DFT results

- bare Co(0001), ordered monolayer of the phosphonic acid C8H19O3P (R-PO(OH)2 → RPO3H* + ½ H2, R = octyl), 4.76 molecules per nm², 1 per cell: r2SCAN+rVV10 on rev-vdW-DF2 geometries (remark: not checked against measurements; uncertain by about 0.2 μB) spin moment change Δms of the FM slab on coating 0.3 μB per molecule